DFT results

We ran RPBE//rev-vdW-DF2 on the reaction Ti(CH3)(NH2)Cl3* → Ti(NH2)Cl3* + CH3* on N/Ti-terminated TiN(100) and found that its activation energy from the adsorbed reactant is 1.13 eV.
When gaseous Nb(OMe)3⁺ (doublet, cation of: trimethoxoniobium) is calculated with ωB97X-D3(BJ), the Hirshfeld atomic charge of Nb is 1.05 e, the net Hirshfeld charge per methoxo group is -0.02 e, the Hirshfeld Nα − Nβ for the Nb atom is 0.98 and the spin population per OMe ligand (Hirshfeld) is 0.01.
We ran transition-state theory on r2SCAN+rVV10 on tetrakis(tert-butoxo)hafnium adsorbed on a full inhibitor layer of bis(dimethylamino)dimethylsilane (bound by SiMe2(NMe2)2 + H* → SiC4H12N* + C2H7N; 2.1 per nm²) on amorphous SiO2 with 4.1 OH per 100 Å² of surface (1.45 nm² cell) (remark: not checked against measurements; crowded by its periodic images; one patch of a glass that a learned potential made; the slab has a lower form; with estimated vibrations) and found that its activation energy of non-dissociative desorption at 250 °C (Arrhenius) is 0.84 eV, its log10(ν_des / s⁻¹) for desorption of the intact molecule at 250 °C is 20.8, its log10 of the rate constant for non-dissociative desorption in s⁻¹ at 150 °C is 10.8 and its log10 of the rate constant for non-dissociative desorption in s⁻¹ at 250 °C is 12.8.
When the aqueous cleavage of the Si-H bond of Si(OSiH3)3-H (a cluster model of silicon's native oxide) by water (helped by F⁻) (3 further explicit waters, etchant at 1 mol/L, associative path) is calculated with PBE0-D3(BJ)/SMD//B3LYP-D4 (remark: this method missed its lab check), the largest free energy barrier at 25 °C measured from the reactants or any preceding minimum is 88.7 kJ/mol and the log10 of the Eyring rate constant per bond (s⁻¹) at 25 °C and 1 M etchant is -2.7.
When an O atom (bonded to 2 In and 2 Zn at 1.95 to 2.20 Å) in amorphous InGaZnO_x (In/Ga/Zn molar ratio 3/1/2) (defect-free, quenched sample 3) is calculated with DFT (r2SCAN) (remark: such values missed their lab check; a learned potential made the glass), the ¹⁷O QCC (C_Q) is -1.22 MHz and the EFG asymmetry parameter η is 0.65.
When a surface Zr atom (bonded to 6 O, and to O of the adsorbate; 1.6 Å below the adsorbate-free surface's top heavy atom) beside reacted BuPO3H2 (split into C4H10O3P (on Zr) and H (on O)) on OH-terminated m-ZrO2(-111) (4.5 bridging OH nm⁻²) (coverage 0.75 per nm²) is calculated with PBEsol ΔSCF on r2SCAN+rVV10 geometries (remark: its lab check passed, but had no case like this; other products may be lower; less sure for a transition metal in a compound), the Zr 3d5/2 binding energy shift relative to the substrate peak is -0.21 eV.
When wurtzite ZnS containing 16.7 at.% calcium relative to total cations (stress-free, one quasi-random Zn40Ca8S48 cell) is calculated with r2SCAN+rVV10, the V per cation is 41.66 Å^3, the c-to-a ratio is 1.599 and the u_avg (wurtzite internal parameter) is 0.3812.
We ran r2SCAN + transition-state theory with a kT/h prefactor on an O vacancy near the interface of SiO2 deposited on the polar faces of Al0.25Ga0.75N (1.0 Å into the amorphous SiO2 from interface 1, the metal face, (0001), of Al0.25Ga0.75N against SiO2, total charge 0, reaction: the O vacancy + H2 → 2 H on its cations) (remark: one path at one site in one model; the reactants have a lower arrangement; not checked against measurements) and found that its log10(k_forward [s⁻¹]), ZPE included, at 125 °C is 8.3 and its log10(k_forward [s⁻¹]), ZPE included, at 400 °C is 10.4.
When an In atom (bonded to 5 O; 3.31 Å from the defect) at an O vacancy holding one H (charge -1; as H on metal; the missing O was bonded to 1 Ga and 2 Zn; nearest metals Zn at 1.9 Å, Ga at 2.0 Å, Zn at 2.1 Å, Ga at 2.6 Å and Zn at 2.9 Å) in amorphous InGaZnO4 is calculated with DFT (r2SCAN) (remark: not checked against measurements; a learned potential made the glass; metals trap two of the electrons, and in HSE06 such forms are almost never as stable as charge +1; includes a lasting rearrangement of the glass; without the cell's charged background, about 0.2 eV higher per unit of positive charge; with the core hole its sign may differ), the In 1s binding energy shift in the initial-state approximation, relative to the In mean in the pristine film is 0.04 eV and the change in the atom's initial-state In 1s binding energy on introducing the defect is 0.11 eV.
We ran HISS on O_i defect in amorphous In-Ga oxide, cation ratio In:Ga = 1:1 (at a site where it rests at charge 0 as a peroxide ion, with O bonded to Ga at 1.96 Å, Ga at 2.01 Å, and O bonded to Ga at 1.89 Å, Fermi level at the conduction band minimum, against ½O2) (remark: a learned potential made the glass; not checked against measurements, and a related check on crystals missed; one site in one model) and found that its formation energy at charge 0 is 1.06 eV and its formation energy at charge -2 is -1.57 eV.
We ran RPBE on rescaled r2SCAN geometries on a pair of hydrogen and nitrogen interstitials in Mo (No. 229) (108-site supercell, 2.09 Å apart, sharing 1 host neighbour, H beside 4 Mo, N beside 4 Mo) (remark: not checked against measurements; the interaction reaches far, so further shells and periodic images may matter) and found that its pair binding energy (positive when binding is favorable) is -0.325 eV.
When the gas-phase dissociation MoMe(CO)3 → Mo(CO)3 + CH3 is calculated with ωB97M-V//ωB97X-D3(BJ) (remark: not checked against measurements), the BDE(0 K) is 1.76 eV.
We ran rev-vdW-DF2 on NiCp(NO) adsorbed on Ni-terminated δ-Ni2Si(100) (axes b < a < c) (remark: this method missed its lab check) and found that its E_ads (negative if bound) is -2.93 eV and its E_form (ref. Ni(s), CH4(g), NH3(g), H2O(g), H2(g)) is 6.25 eV.
When the etch step CHF3(g) → CHF2 (on 1 Hf and 1 O) + F (on 2 Hf) (CHF3 breaking its C-F bond) on clean (001) facet of m-HfO2 (1.06 nm² cell) is calculated with HSE06-D3(BJ)//r2SCAN+rVV10 (remark: not checked against measurements; the surface is metastable, as it has a lower form), the pre-reaction adsorption energy, negative for a bound state is -0.51 eV and the reaction energy ΔEr from the isolated reactants to the product is -3.06 eV.
When the (1 0 2) facet of MoSi2 (No. 139) (outer planes as cut: Si/Si/Mo/Si at depths of 0.0/0.4/0.8/1.2 Å, axes: 3.2 × 3.2 × 7.9 Å) is calculated with optB88-vdW//rev-vdW-DF2 (remark: not checked against measurements), the work function is 5.20 eV. Experiment gives MoSi2 (I4/mmm) a work function of 4.5 eV.
When fcc Cu Σ9 (221)[1-10] symmetrical tilt grain boundary with Te impurity (most stable site, one solute atom per 0.77 nm²) is calculated with DFT (r2SCAN), the distance from the Te solute to the nearest Cu atom is 2.51 Å, the Bader partial charge of the Te impurity atom is -0.18 e and the volume of the Voronoi polyhedron around the Te solute is 13.9 Å^3.
When hydrogen in an interstitial position paired with phosphorus at the carbon position in 4H-SiC (4H polytype, charge +1, spin 1/2, on the hexagonal site of C, about Cs symmetry, nucleus: Si with 3 C at 1.85 Å and 1 P at 2.15 Å, 2.48 Å from the atom with the most spin, mean of 2 alike) is calculated with r2SCAN on HSE06 geometries (remark: this charge is never the stable one), the spin density integrated over the atom's Voronoi cell is 0.015 electrons.
When a Zn atom (bonded to 5 O; 3.66 Å from the defect) at an O vacancy holding one H (charge -1; as H on metal; the missing O was bonded to 2 In and 1 Ga; nearest metals Ga at 1.6 Å, In at 1.9 Å, In at 2.3 Å, In at 3.2 Å and Zn at 3.3 Å) in amorphous InGaZnO_x (In/Ga/Zn molar ratio 1/2/1) is calculated with DFT (r2SCAN) (remark: such values missed their lab check; a learned potential made the glass; metals trap two of the electrons, and in HSE06 such forms are almost never as stable as charge +1), the zinc-67 quadrupolar coupling C_Q is -25.9 MHz and the EFG asymmetry parameter η is 0.25.
We ran CCSD(T)//ωB97X-D3(BJ) on the reaction SiHFI(g) + e⁻ → SiFI(g) + H⁻(g) (remark: not checked against measurements) and found that its 0 K thermochemical threshold energy is 1.22 eV.
We ran r2SCAN + T-matrix and Boltzmann transport on silicon at the arsenic position in cubic BAs (No. 216) (charge -1, no free-carrier scattering) (remark: this method missed its lab check on dopants that give free carriers) and found that its phononic thermal conductivity at 300 K with 1 × 10¹⁷ defects per cubic centimeter is 1440 W/m-K, its κL at 300 K with 1 × 10¹⁸ defects/cm³ is 1310 W/m-K, its lattice thermal conductivity κl (300 K, 1e19 defects/cm³) is 780 W/m-K, its lattice thermal conductivity at 300 K for a defect concentration of 1 × 10²⁰ cm⁻³ is 259 W/m-K and its 300 K lattice thermal conductivity at a defect density of 1E21 cm-3 is 94.1 W/m-K.
When a random distribution of aluminum vacancies in AlTi (No. 123) (2.9 per 100 lattice sites, or 6% of the Al sites) is calculated with LDA on PBEsol geometries, the DOS at EF is 0.95 states/(eV atom).
We ran harmonic transition-state theory on r2SCAN+rVV10//rev-vdW-DF2 on the reaction Ru(acac)2(CO)2* + H* → Ru(acac)(CO)2* + Hacac* on Ru(0001) (Hacac: acetylacetone (enol), acac: acetylacetonate) (remark: the same calculation in rev-vdW-DF2 missed its lab check on barriers; a lower path, on which other bonds change too, may exist; only an estimate, as no saddle converged) and found that its log10 of the forward rate coefficient in s⁻¹ per surface site at 200 °C, for unit coverages of the reactants is 0.1, its log10 of the forward rate coefficient in s⁻¹ per surface site at 300 °C, for unit coverages of the reactants is 2.6, its log10 of the forward rate coefficient in s⁻¹ per surface site at 400 °C, for unit coverages of the reactants is 4.4 and its log10 kb (s⁻¹ per site, unit coverages) at 300 °C is -4.3.
We ran r2SCAN+rVV10 on one CO molecule in hydrogenated amorphous SiCN with 39 atomic percent hydrogen (simulated as Si36N22C28H54) (at one cell's bottleneck, centred 1.87 Å from the nearest atom of the undisturbed glass, closest contact C to H 2.17 Å) (remark: the glass is a bond-switching model; for the intact gas, which may also react with the glass; the gas only turns or shifts at the saddle) and found that its diffusion jump length λ is 0.5 Å, its largest shift in position of a glass atom from before to after the hop is 1.8 Å, its hopping barrier for that one jump from its shallower minimum, using coarser settings is 0.52 eV and its diffusion barrier of that individual hop from its more stable site, with coarser settings is 0.56 eV.
We ran r2SCAN with HSE06 band edges on copper in an interstitial position in YAG (Al5Y3O12) (No. 230) (remark: a lower state may be missing; less sure for a partly filled d or f shell; an unsure finite-size correction; the carriers may be the host's own; a charge may not be stable; the host's gap may be too narrow) and found that its ε(2+/3+) − Ev is 0.69 eV and its Ec − ε(2+/3+) is 5.56 eV.